We ran DFT (r2SCAN) on a Zn atom (bonded to 3 O; to 4 O without the defect; 1.63 Å from the defect) at an O vacancy with one H 2.4 Å away (charge -1; as H on metal; the missing O was bonded to 1 Ga and 3 Zn; the metals nearest to the vacant site are Zn at 1.6 Å, Ga at 1.8 Å, Zn at 2.0 Å, Zn at 2.5 Å and Zn at 3.5 Å) in amorphous Ga-Zn oxide (Ga:Zn = 1:2) (remark: not checked against measurements; a learned potential made the glass; metals trap two of the electrons, and in HSE06 such forms are almost never as stable as charge +1; without the cell's charged background, about 0.2 eV higher per unit of positive charge; with the core hole its sign may differ) and found that its initial-state Zn 1s core-level shift (CLS) from the mean Zn binding energy in the defect-free film is 0.54 eV and its initial-state contribution to the Zn 1s binding energy shift, referenced to the same atom with no defect present is 0.68 eV. We ran DFT (r2SCAN) on a Zn atom (neighbours O at 2.01, 2.03 and 2.07 Å; H at 1.73 Å; nearest metal Zn at 3.06 Å; 1.73 Å from the defect) at an O vacancy holding one H (charge -1; as H on metal; the missing O was bonded to 1 In and 2 Zn; nearest metals Zn at 1.7 Å, In at 1.9 Å, Zn at 2.0 Å, Zn at 3.1 Å and Zn at 3.4 Å) in a-In-Zn-O (cation ratio In:Zn = 1:1) (remark: not checked against measurements; a learned potential made the glass; it may ionize in a larger cell; metals trap two of the electrons, and in HSE06 such forms are almost never as stable as charge +1; without the cell's charged background, about 0.2 eV higher per unit of positive charge; with the core hole its sign may differ) and found that its initial-state Zn 1s core-level shift (CLS) from the mean Zn binding energy in the defect-free film is 0.55 eV and its initial-state contribution to the Zn 1s binding energy shift, referenced to the same atom with no defect present is 0.49 eV. We ran DFT (r2SCAN) on a Zn atom (bonded to 4 O; 3.90 Å from the defect) at interstitial H (charge -1; as H on metal; nearest metals Zn at 1.7 Å, Zn at 1.7 Å, Zn at 2.9 Å, Zn at 3.1 Å and Zn at 3.2 Å) in a-In-Zn-O (cation ratio In:Zn = 1:5) (remark: not checked against measurements; a learned potential made the glass; usually not the lowest form at this charge; without the cell's charged background, about 0.2 eV higher per unit of positive charge; with the core hole its sign may differ) and found that its initial-state Zn 1s core-level shift (CLS) from the mean Zn binding energy in the defect-free film is 0.01 eV and its initial-state contribution to the Zn 1s binding energy shift, referenced to the same atom with no defect present is -0.04 eV. When a Zn atom (bonded to 3 O; 3.81 Å from the defect) at interstitial H (charge +1; as a hydroxyl; nearest metals Zn at 2.4 Å, Zn at 2.4 Å, In at 2.5 Å, In at 2.6 Å and In at 2.7 Å) in amorphous 2:1:3 indium-gallium-zinc oxide is calculated with DFT (r2SCAN) (remark: not checked against measurements; a learned potential made the glass; without the cell's charged background, about 0.2 eV higher per unit of positive charge; with the core hole its sign may differ), the initial-state Zn 1s core-level shift (CLS) from the mean Zn binding energy in the defect-free film is 0.90 eV and the initial-state contribution to the Zn 1s binding energy shift, referenced to the same atom with no defect present is 0.09 eV.